## Pt3GaSi4 (P63/mmc)
DFT-r2SCAN results
magnetization M: 0.0 Bohr magnetons per atom

## W10Re2GeSi (Pmma)
DFT-r2SCAN results
average volume per atom: 15 Å3/atom

## (11-3) CaTi8O6 surface (P2/m)
DFT-r2SCAN results
γ_surf: 1.3 J/m^2

## HoNi4In (Cmmm)
DFT-r2SCAN results
shear modulus μ: 63 GPa
modulus of elasticity in tension: 166 GPa

## EuPb2Bi (P4/mmm)
r2SCAN+rVV10 results
highest magnetic moment on any atom: 6.88 μB
magnetic polarization J: 0.00 T
spin polarization ratio at the Fermi energy (absolute value): 0.00 %
E(lowest non-FM order) − E(FM): -25 meV per magnetic atom

## Li4MgGa2SnO8 (C2/m)
DFT-r2SCAN results
bulk modulus B: 131 GPa

## GdYBiSc3O6(O2)3 (P1)
DFT-r2SCAN results
remark: the magnetic order is undecided
magnetization M: 0.4 Bohr magnetons per atom

## (10-2) V3Mn5Si16 surface (P21/m)
DFT-r2SCAN results
E_vac − EF: 4.2 eV

## ThPa3NbV4Si3O28 (P1)
DFT-r2SCAN results
shear modulus μ: 24 GPa
modulus of elasticity in tension: 65 GPa

## LuWO4 (P2/c)
r2SCAN+U results
magnetization M: 0.0 Bohr magnetons per atom

## Sr3Ta4O12F2 (R-3m)
DFT-r2SCAN results
shear modulus μ: 98 GPa
modulus of elasticity in tension: 240 GPa

## Sr2CuSiI (P63/mmc)
r2SCAN+rVV10 results
average volume per atom: 28 Å3/atom

## La2Co5Ga2 (R-3m)
DFT-r2SCAN results
bulk modulus B: 99 GPa

## Fe8Co16Sn7B (Fm-3m)
DFT-PBEsol results
magnetization M: 1.3 Bohr magnetons per atom

## Mg5InSb4 (P2/m)
DFT-r2SCAN results
average volume per atom: 27 Å3/atom

## K3NaSn4O6 (R3)
DFT-HSE06 results
calculated Eg (direct): 1.79 eV
calculated band gap with SOC: 1.70 eV
mass density: 4.14 g/cc
energy relative to competing phases: 43 meV atom⁻¹